Calculated properties

DFT-PBE gives TaW (No. 65) (-1.2% biaxial strain parallel to (100)) a softest optical mode frequency at q = 0 (negative if unstable) of 141.5 cm⁻¹.

PBE+D3(BJ) predicts that MoSeTe (No. 186) (+0.8% biaxial strain parallel to (0001)) has a softest optical mode frequency at q = 0 (negative if unstable) of 30.72 cm⁻¹.

PBEsol+D3(BJ) gives wurtzite indium(III) phosphide (No. 186) a softest optical mode frequency at q = 0 (negative if unstable) of 47.25 cm⁻¹.

DFT (LDA) gives O3SiSn (No. 38) a softest optical mode frequency at q = 0 (negative if unstable) of -357.0 cm⁻¹, a direction-averaged optical dielectric constant of 5.546 and a n_avg (long-wavelength limit, mean over directions) of 2.355.

PET-OMat-S (machine-learned potential) gives Hf2Pb3S7 (No. 139) a softest optical mode frequency at q = 0 (negative if unstable) of -104.5 cm⁻¹.

DFT (r2SCAN) predicts that sulvanite-type copper niobium sulfide (under uniaxial strain of +2% in the [001] direction, other dimensions fixed) has a softest optical mode frequency at q = 0 (negative if unstable) of 75.54 cm⁻¹.

DFT (r2SCAN) gives strontium hexaboride (No. 221) a softest optical mode frequency at q = 0 (negative if unstable) of 168.1 cm⁻¹.

DFT-PBEsol predicts that MgCuO2 (P-6m2) has a softest optical mode frequency at q = 0 (negative if unstable) of 212.1 cm⁻¹.

PBE+D3 predicts that lithium indium oxide (No. 141) (-3.6% biaxial strain parallel to (001)) has a softest optical mode frequency at q = 0 (negative if unstable) of 91.64 cm⁻¹.

Tersoff (force field) gives SiGe (Cm) (at 1.5 GPa) a softest optical mode frequency at q = 0 (negative if unstable) of 143.0 cm⁻¹.

PET-OMAD-S (machine-learned potential) predicts that C4Hf3Nb3 (No. 156) has a softest optical mode frequency at q = 0 (negative if unstable) of -37.44 cm⁻¹.

revPBE predicts that beryllium (No. 194) (+1.6% biaxial strain parallel to (0001)) has a softest optical mode frequency at q = 0 (negative if unstable) of 452.9 cm⁻¹.

DFT-PBE gives GeTi (No. 194) a softest optical mode frequency at q = 0 (negative if unstable) of 153.3 cm⁻¹.

PET-OMat-S (machine-learned potential) predicts that CrMo3N4 (No. 10) has a softest optical mode frequency at q = 0 (negative if unstable) of -140.3 cm⁻¹.

MACE-MPA-0 (machine-learned potential) gives SnGeSi2O8 (R3m) a softest optical mode frequency at q = 0 (negative if unstable) of -186.6 cm⁻¹.

PET-MAD-S 1.6 (machine-learned potential) gives As3GaIn4N2 (No. 160) a softest optical mode frequency at q = 0 (negative if unstable) of 32.04 cm⁻¹.

Stillinger-Weber (force field) predicts that Cd3Zn3S5Se (P3m1) has a softest optical mode frequency at q = 0 (negative if unstable) of 39.91 cm⁻¹.

PBE+D3(BJ) predicts that magnesium iodide (No. 166) has a softest optical mode frequency at q = 0 (negative if unstable) of 64.89 cm⁻¹.

MACE-MPA-0 (machine-learned potential) gives O6PbSc2Zr (No. 155) a softest optical mode frequency at q = 0 (negative if unstable) of -253.8 cm⁻¹.

PET-OMat-S (machine-learned potential) gives CdPt7 (No. 225) a softest optical mode frequency at q = 0 (negative if unstable) of 78.89 cm⁻¹.

PET-OMAD-S (machine-learned potential) gives Ba2GaO6V (No. 25) a softest optical mode frequency at q = 0 (negative if unstable) of -358.6 cm⁻¹.

rev-vdW-DF2 gives boron thiophosphate (No. 23) ((001) biaxial strain, ε∥ = +3.6%, ε⊥ = 0) a softest optical mode frequency at q = 0 (negative if unstable) of 74.25 cm⁻¹.

PET-MAD-S 1.6 (machine-learned potential) predicts that InGaO3 (R3c) (+1.6% biaxial strain in the (0001) plane) has a softest optical mode frequency at q = 0 (negative if unstable) of 140.4 cm⁻¹.

PET-OMat-S (machine-learned potential) predicts that Ir2Ni2GeSi (P3m1) has a softest optical mode frequency at q = 0 (negative if unstable) of 99.51 cm⁻¹.